Calculated properties

HNMe2 adsorbed on bare α-Al2O3(1-102), coverage 0.82 × 10¹⁴ cm⁻², molecular state by HSE06-D3//r2SCAN+rVV10 -> adsorption energy (negative if bound) -2.03 eV
adsorbed MoOCl3 on Mo(110) with preadsorbed NH at 10.7 per nm², lateral cell area: 1.12 nm² by rev-vdW-DF2 (remark: this method missed its lab check on clean surfaces; the layer rearranges into a higher form than its reference, and a lower one may exist; it may split as it lands) -> adsorption energy E_ads (negative = bound) -2.87 eV
Ru(acac)2(CO)2 adsorbed on Ru(10-15) precovered with 1.2 acac per nm², 1.69 nm² cell, acac: acetylacetonate by r2SCAN+rVV10//rev-vdW-DF2 (remark: the same calculation in rev-vdW-DF2 missed its lab check on clean surfaces) -> adsorption energy E_ads (negative = bound) -3.86 eV
Ni(CH2CHCH2)2 adsorbed on the mixed nickel/silicon-terminated (111) face of NiSi already covered with 5.2 chlorine atoms per square nanometer, lateral cell area: 1.16 nm² by RPBE//rev-vdW-DF2 (remark: the same calculation in rev-vdW-DF2 missed its lab check on clean surfaces; the layer rearranges into a higher form than its reference, and a lower one may exist; the search may have missed a lower arrangement of the layer) -> adsorption energy E_ads (negative = bound) 0.61 eV
adsorbed CH3OH on Rh(211) with preadsorbed CO at 9.4 per nm², lateral cell area: 1.07 nm² by optB88-vdW//rev-vdW-DF2 (remark: the same calculation in rev-vdW-DF2 missed its lab check on clean surfaces) -> adsorption energy E_ads (negative = bound) -0.74 eV, weakening of adsorption relative to the clean surface (positive if weaker) 0.12 eV
CF2 adsorbed on Ge(110)-(1×1)-H with monolayer H termination of the top Ge atoms, coverage 0.74 × 10¹⁴ cm⁻², molecular state by r2SCAN+rVV10 (remark: not checked against measurements; at best metastable, as a reacted form is lower in r2SCAN+rVV10) -> adsorption energy (negative if bound) -0.32 eV
(CH3)2NNH2 adsorbed on Ir(111) precovered with 2.9 PF3 per nm², 1.03 nm² cell by RPBE//rev-vdW-DF2 (remark: the same calculation in rev-vdW-DF2 missed its lab check on clean surfaces) -> adsorption energy E_ads (negative = bound) -0.39 eV, weakening of adsorption relative to the clean surface (positive if weaker) 0.08 eV